Simulation summary

Within rev-vdW-DF2, the reaction IrCp(CO)2* → IrCp(CO)* + CO* on Ir(111) precovered with 1.2 (Cp) per nm² (A = 1.61 nm²) (remark: this method missed its lab check on clean surfaces' barriers) is found to have a TS energy vs. gas-phase reactant of -2.94 eV.

Within RPBE//rev-vdW-DF2, the reaction Mo((CH3)3CN)2(N(CH3)2)2* → Mo((CH3)3CN)2(N(CH3)2)* + N(CH3)2* on Mo(110) precovered with 11.4 Si per nm² (1.75 nm² cell) (remark: the surface itself rearranges) is found to have a TS energy vs. gas-phase reactant of 1.61 eV and a change in apparent activation energy relative to the clean surface, both measured from the gas phase of 1.40 eV.

Within RPBE//rev-vdW-DF2, the reaction Rh(acac)(cod)* → Rh(cyclo[CCH2CH2CHCHCH2CH2CH])(acac)* + H* on Rh(211) precovered with 5.6 CH3 per nm² (1.78 nm² cell, acac: acetylacetonate, cod: 1,5-cyclooctadiene) is found to have a TS energy vs. gas-phase reactant of 3.81 eV.

Within RPBE//rev-vdW-DF2, SiH4* → SiH3* + H* over Si-terminated CoSi2(111) in the presence of 6.3 CH2CHCH2 per nm² (A = 1.12 nm²) (remark: the barrier may be too high, as the path starts above the reactants' lowest state; the surface itself rearranges; the layer rearranges into a higher form than its reference, and a lower one may exist; the search may have missed a lower arrangement of the layer; the barrier may be too low, as DFT didn't follow the whole path) is found to have a TS energy vs. gas-phase reactant of 2.89 eV.

Within rev-vdW-DF2, the dissociation of adsorbed CH3OH into adsorbed CH2OH and H on PF3-precovered Ru(0001) (2.9 PF3 per nm²) (A = 1.02 nm²) (remark: this method missed its lab check on clean surfaces' barriers; any barrier to entering the layer is left out) is found to have a TS energy vs. gas-phase reactant of -0.22 eV.

the reaction Co(Me-amd)2* → Co(Me-amd)* + Me-amd* on Co/Si-terminated CoSi(100) precovered with 14.1 Si per nm² (1.56 nm² cell, Me-amd: N,N'-dimethylacetamidinate) was studied in RPBE//rev-vdW-DF2 (remark: the barrier may be far too high, as the path may not begin at the reactant's lowest pose; the surface itself rearranges; the saddle is mainly another motion than the bond's breaking; DFT didn't follow the whole path), where its TS energy vs. gas-phase reactant equals -0.16 eV.

Within optB88-vdW//rev-vdW-DF2, the reaction Ru(acac)3* → Ru(CH3C(O)CC(CH3)O)(acac)2* + H* on Al-terminated RuAl(100) precovered with 11.2 H per nm² (1.61 nm² cell, acac: acetylacetonate) (remark: the same calculation in rev-vdW-DF2 missed its lab check on clean surfaces' barriers; the barrier may be far too high, as the path may not begin at the reactant's lowest pose; any barrier to entering the layer is left out) is found to have a TS energy vs. gas-phase reactant of -2.92 eV.

Within optB88-vdW//rev-vdW-DF2, the dissociation of adsorbed Ta(CH3)3Cl2 into adsorbed Ta(CH3)3Cl and Cl on the H-covered, Al-terminated Al3Ta(110) surface (17.2 H nm⁻²) (A = 1.4 nm²) (remark: the same calculation in rev-vdW-DF2 missed its lab check on clean surfaces' barriers; the barrier may be too high, as the path starts above the reactants' lowest state; the surface itself rearranges; the layer rearranges into a higher form than its reference, and a lower one may exist; the search may have missed a lower arrangement of the layer; may include a further rebuilding of the surface; any barrier to entering the layer is left out) is found to have a TS energy vs. gas-phase reactant of 0.03 eV.

the reaction Mo((CH3)3CN)2(N(CH3)2)2* → Mo((CH3)3CN)2(CH3NCH2)(N(CH3)2)* + H* on Si-terminated tetragonal MoSi2(112) precovered with 4.8 Cl per nm² (A = 1.65 nm²) was studied in r²SCAN+rVV10//rev-vdW-DF2 (remark: the same calculation in rev-vdW-DF2 missed its lab check on clean surfaces' barriers; the surface itself rearranges; the layer rearranges into a higher form than its reference, and a lower one may exist; any barrier to entering the layer is left out), where its TS energy vs. gas-phase reactant equals -0.55 eV.

Within rev-vdW-DF2, the reaction AlH3(N(CH3)3)* → AlH3* + N(CH3)3* on Al/Sc-terminated Al3Sc(111) precovered with 3.4 N(CH3)2 per nm² (A = 1.16 nm²) (remark: this method missed its lab check on clean surfaces' barriers; the layer rearranges into a higher form than its reference, and a lower one may exist; only an estimate, as no saddle converged) is found to have a TS energy vs. gas-phase reactant of -0.06 eV and a change in apparent activation energy relative to the clean surface, both measured from the gas phase of 0.79 eV.

the reaction Al(CH3CH(CH2)CH3)3* → Al(CH3CH(CH2)CH3)2* + CH3CH(CH2)CH3* on Al/Ni-terminated NiAl(110) precovered with 1.8 CH3CH(CH2)CH3 per nm² (A = 1.64 nm²) was studied in optB88-vdW//rev-vdW-DF2 (remark: the same calculation in rev-vdW-DF2 missed its lab check on clean surfaces' barriers), where its TS energy vs. gas-phase reactant equals -1.47 eV.

IrCl(CO)3* → IrCl(CO)2* + CO* over IrAl(110) terminated by Al and Ir, C2H5 precoverage 3.9 nm⁻² (A = 1.02 nm²) was studied in RPBE//rev-vdW-DF2 (remark: any barrier to entering the layer is left out), where its TS energy vs. gas-phase reactant equals 0.12 eV.